First-principles data

Crystal	Case	Method	Remark	Atom-averaged electrostatic potential of layer 2 minus that of layer 1 (counting from the bottom) [mV]	Atom-averaged electrostatic potential of layer 3 minus that of layer 2 (counting from the bottom) [mV]	Atom-averaged electrostatic potential of layer 4 minus that of layer 3 (counting from the bottom) [mV]	Atom-averaged electrostatic potential of layer 5 minus that of layer 4 (counting from the bottom) [mV]
AbA BcB AbA BaB AcA polytype of 5-layer WSe<sub>2</sub>	stacking listed bottom to top, anions in uppercase	rev-vdW-DF2 with spin-orbit coupling	not checked against measurements	-40.2	49.6	-0.1	-60.0
5-layer stack of BN in Ab Ca Ab Ba Ac stacking	stacking listed bottom to top, anions in uppercase	optB86b-vdW	not checked against measurements	-112.5	139.7	5.9	114.6